Simulation summary

| formula | symmetry | system | experiment | functional | result |
|---|---|---|---|---|---|
| β-GaSe | P63/mmc | at 0.5 GPa | - | PBE+D3(BJ) | lowest zone-centre optic mode frequency (negative when imaginary) 23.42 cm^-1 |
| cubic Sc3NbN4 | Pm-3m, cubic | - | - | PET-OMAD-S (machine-learned potential) | lowest zone-centre optic mode frequency (negative when imaginary) 226.6 cm^-1 |
| tetragonal YInN2 | P4/nmm, tetragonal | (001) biaxial strain, ε = +1.5% | - | DFT-r2SCAN | lowest zone-centre optic mode frequency (negative when imaginary) 66.17 cm^-1 |
| tetragonal Hg2HfSe4 | I-4, tetragonal | - | - | PET-OMAD-S (machine-learned potential) | lowest zone-centre optic mode frequency (negative when imaginary) 28.88 cm^-1 |
| tetragonal Sr2TiNbO6 | P4/mmm, tetragonal | - | - | DFT (LDA) | lowest zone-centre optic mode frequency (negative when imaginary) -69.46 cm^-1 |
| Al2AsSb | R3m | - | - | PBE+D3 | lowest zone-centre optic mode frequency (negative when imaginary) 60.68 cm^-1 |
| BiNbO4 | Cmmm | - | - | MACE-MPA-0 (machine-learned potential) | lowest zone-centre optic mode frequency (negative when imaginary) -175.1 cm^-1 |
| tetragonal ordered Sn0.5Ge0.25Si0.25 | P-4m2, tetragonal | under 3 GPa | - | PET-MAD-S 1.6 (machine-learned potential) | lowest zone-centre optic mode frequency (negative when imaginary) 46.11 cm^-1 |
| MnFePtNi5 | Immm | - | - | SevenNet-0 (machine-learned potential) | lowest zone-centre optic mode frequency (negative when imaginary) 55.83 cm^-1 |
| TaNbP2 | Imm2 | +1% biaxial strain in the (100) plane | - | PET-OMat-S+D3(BJ) (machine-learned potential) | lowest zone-centre optic mode frequency (negative when imaginary) 161.1 cm^-1 |
| cubic RuSi2 | Fm-3m, cubic | - | - | DFT-PBE | lowest zone-centre optic mode frequency (negative when imaginary) 248.1 cm^-1 |
| Zr3Ti4N7 | C2/m | - | - | PET-OMAD-S (machine-learned potential) | lowest zone-centre optic mode frequency (negative when imaginary) 127.3 cm^-1 |
| trigonal GeSi2 | P-3m1, trigonal | +3.6% biaxial strain in (0001), no Poisson relaxation | - | GFN1-xTB (tight binding) | lowest zone-centre optic mode frequency (negative when imaginary) 64.57 cm^-1 |
| tetragonal ordered InP0.5As0.5 | P-4m2, tetragonal | shear strain of +2.4% between the [110] and [001] directions | - | RPBE | lowest zone-centre optic mode frequency (negative when imaginary) 59.96 cm^-1 |
| orthorhombic ordered Hf0.5Ti0.5O2 | Pmc21, orthorhombic | (100) biaxial strain, ε = +0.75% | Hf0.5Ti0.5O2 (orthorhombic, Pbcn): refractive index = 2.2 (film, at 550 nm, annealed, XPS Hf:Ti 0.38:0.62) | DFT-r2SCAN | lowest zone-centre optic mode frequency (negative when imaginary) 30.64 cm^-1; mean electronic dielectric constant ε∞ 3.429; n∞ (orientational average) 1.852 |
| trigonal ScAlAs2 | P3m1, trigonal | - | - | DFT-r2SCAN | lowest zone-centre optic mode frequency (negative when imaginary) 56.20 cm^-1 |
| trigonal ordered Cd0.5Zn0.5O | P3m1, trigonal | (0001) biaxial strain, ε = +1.2% | - | DFT-PBEsol | lowest zone-centre optic mode frequency (negative when imaginary) 65.09 cm^-1 |
| trigonal platinum disulfide | P-3m1, trigonal | +3% strain applied along the [1-100] axis | - | GFN1-xTB (tight binding) | lowest zone-centre optic mode frequency (negative when imaginary) 188.3 cm^-1 |
| trigonal InLuO3 | P3m1, trigonal | - | - | DFT-PBE | lowest zone-centre optic mode frequency (negative when imaginary) 96.13 cm^-1; mean electronic dielectric constant ε∞ 4.952; n∞ (orientational average) 2.225 |
| MoP | P-6m2 | -2.4% biaxial strain in the (0001) plane, other dimensions held | - | DFT-PBE | lowest zone-centre optic mode frequency (negative when imaginary) 420.2 cm^-1 |
| Cd4Hg2SeTe5 | P3m1 | - | - | MACE-MPA-0 (machine-learned potential) | lowest zone-centre optic mode frequency (negative when imaginary) 16.04 cm^-1 |
| tetragonal tantalum disilicide | I4/mmm, tetragonal | - | - | PET-OMAD-S (machine-learned potential) | lowest zone-centre optic mode frequency (negative when imaginary) 263.2 cm^-1 |
| cubic CsKO | F-43m, cubic | - | - | MACE-MPA-0 (machine-learned potential) | lowest zone-centre optic mode frequency (negative when imaginary) 122.6 cm^-1 |
| monoclinic arsenic trisulfide | C2/m, monoclinic | - | - | PBE+D3(BJ) | lowest zone-centre optic mode frequency (negative when imaginary) 61.97 cm^-1 |